First-principles data

We ran DD-PBE0 on HSE06 geometries on the V_O–S_O pair in alpha-quartz silica (charge +1, spin 1/2, about C1 symmetry, nucleus: Si with 3 O at 1.61 to 1.62 Å and 1 S at 2.10 Å, 3.45 Å from the atom with the most spin) (remark: this charge is never the stable one; the isotropic part lacks core polarization) and found that its isotropic ²⁹Si hyperfine coupling a is -29.7 MHz and its axial ²⁹Si hyperfine coupling b (A∥ = a + 2b) is -2.18 MHz.